zinc blende GeSi, Ta dopant on a Ge site, chemical potentials referenced to the elemental phases / HSE (remark: a hybrid suits this metal reservoir poorly; not checked against measurements) / defect formation energy with EF halfway between the VBM and CBM 3.43 eV / lowest-formation-energy charge state at midgap -1 e / charge-state +1 formation energy (EF at the VB maximum) 3.37 eV / charge-state 0 formation energy (EF at the VB maximum) 3.43 eV / charge-state -1 formation energy (EF at the VB maximum) 3.97 eV
beta-Ga2O3 in No. 12, pair made of a N dopant on an O site and a vacancy on the Ga sublattice, charge -1, spin 1/2, on the Ga site with 4 O at a mean 1.84 Å and the O site with 3 Ga at a mean 1.87 Å, about C1 symmetry, nucleus: Ga with 6 O at 1.89 to 2.14 Å, 4.28 Å from the atom with the most spin / PBEsol on HSE06 geometries (remark: this charge is never the stable one) / ⁶⁹Ga quadrupolar coupling constant CQ 25.3 MHz / net unpaired spin inside the atomic Voronoi polyhedron 0.002 electrons
fcc Ir(111) / one sheet of graphene / fcc Ir(111) junction, listed from the bottom up, matched at 13:16:13 surface cells, strained by up to 0.2%, each crystal's close-packed rows turned from the last one's by 14° then 14°, the two leads aligned, taking the sheet's zigzag rows / r2SCAN + Landauer transport (remark: this method missed its lab check on sharp joins of pure metals; an idealized interface; a layer is distorted or partly rebuilt; a lower structure may exist) / specific resistance 2.28 fΩ m² / mean electron reflection probability 81.2 % / areal Landauer conductance 0.3557 ×10¹⁵ S/m²
an isolated pair of neutral Cl and Ag atoms, lowest electronic state found, relative to the separate atoms / scalar-relativistic Hartree-Fock (remark: not checked against measurements) / interaction energy at a separation of 1.2 Å 47.68 eV / interaction energy at a separation of 1.3 Å 31.27 eV / interaction energy at a separation of 1.4 Å 20.22 eV / interaction energy at a separation of 1.5 Å 12.66 eV / interaction energy at a separation of 1.6 Å 7.472 eV / interaction energy at a separation of 1.8 Å 1.541 eV
gaseous SnH2(OH2)⁺, doublet, in loosely held pieces, cation of: aquadihydridotin / ωB97X-D3(BJ) / minimum internuclear distance r_min(Sn–H) 2.536 Å / distance between the tin and oxygen atoms 2.294 Å
MnP-type NiSi, S dopant on a Ni site / GGA-PBEsol (remark: it may have changed its form; not checked against measurements) / ΔEf at -2% biaxial strain in the (001) plane 74 meV
In-Ga-Zn oxide (amorphous, 3:1:2 metal atomic ratio), O atom (of a hydroxyl; neighbours In at 2.11 Å (which has 5 O), In at 2.14 Å (6 O); H at 0.988 Å; 0.99 Å from the defect) at interstitial H (charge +1; as a hydroxyl; nearest metals In at 2.4 Å, In at 2.6 Å, In at 2.8 Å, In at 2.9 Å and In at 3.4 Å) / LAK on r2SCAN geometries (remark: such values missed their lab check; a learned potential made the glass; the sign means little, as η is near 1) / electric quadrupole coupling constant C_Q of the O-17 nucleus -4.68 MHz / asymmetry parameter η of the electric field gradient tensor 0.67
ZrSiO4 in I41/amd, interstitial As, in the lowest form on its migration path / GGA-PBEsol (remark: a rival form or path lies close; not checked against measurements) / P_min (q = -1, EF at VBM), lowest principal value of the elastic dipole tensor Pij (P > 0 for expansion) 14.9 eV / middle principal elastic dipole moment at charge -1, Fermi level at VBM (sign convention: positive expands the crystal) 19.5 eV / largest principal value of the elastic dipole tensor in charge state -1 with the Fermi level at the VBM (positive for lattice expansion) 23.7 eV